Calculated properties

Nb2RhW (space group P4/mmm, #123)
functional: r2SCAN
reflectivity for light of wavelength 450 nm: 61 %
reflectivity for light of wavelength 550 nm: 65 %
reflectivity for light of wavelength 633 nm: 69 %
reflectivity for light of wavelength 650 nm: 70 %